{"formula": "Cu₂GaLaSn", "sg": "P4/nmm", "xc": "HSE06", "remark": "doubtful", "density of states within about 0.2 eV of the Fermi energy [states/eV per atom]": 0.369}